cubic GaAs in F-43m, Mn_Ga at the Ga core of the Lomer edge dislocation, Burgers vector 1/2⟨110⟩, line along ⟨110⟩, glide plane (001), core structure: 5/7 ring, one defect per 16.0 Å of line / r²SCAN (remark: this method missed its lab check in Si; may be much too strong, as the cell's other dislocations add to the shear; the clean dislocation would itself be charged; includes the potential of a charged line, which depends on the cell; the crystal between the cell's cores is strongly sheared) / binding energy to the dislocation in charge state -1 (positive = attractive) 0.26 eV
cubic Mo in Im-3m, Au substituting for Mo at a ⟨100⟩ edge dislocation, ⟨100⟩(011) slip system, dislocation line along ⟨011⟩, one defect every 8.9 Å along the dislocation / GGA-PBEsol (remark: the same calculation in r2SCAN missed its lab check in other metals) / defect–dislocation binding energy, positive for attraction 1.59 eV
hexagonal SiC in P6_3mc, Mg_Si at the C-core 90° Shockley partial in the basal plane, 4H polytype, Burgers vector 1/3⟨1-100⟩, line along ⟨11-20⟩, glide plane (0001), core structure: glide set, with the single-period reconstruction, one defect per 12.3 Å of line / HSE06 on r2SCAN geometries (remark: the same calculation in r2SCAN missed its lab check in Si) / dislocation binding energy with the Fermi level at the middle of the band gap, positive if attractive, defect charge -2 in the bulk and -1 at the dislocation core 1.02 eV / binding energy to the dislocation in charge state 0 (positive = attractive) 2.13 eV / binding energy to the dislocation in charge state -1 (positive = attractive) 1.44 eV / binding energy to the dislocation in charge state -2 (positive = attractive) 0.98 eV
cubic Si in Fd-3m, Zr on an interstitial site at the Shockley partial with a 90° angle between Burgers vector and dislocation line, Burgers vector 1/6⟨112⟩, line along ⟨110⟩, glide plane (111), core structure: glide set, with the single-period reconstruction, one defect per 15.4 Å of line / HSE06 on r2SCAN geometries (remark: the same calculation in r2SCAN missed its lab check; the clean core has a lower form, which was corrected for) / defect–dislocation binding energy at E_F = E_V + 0.1 eV, positive for attraction 1.45 eV / defect–dislocation binding energy at E_F = E_V + 0.98 eV, positive for attraction 1.62 eV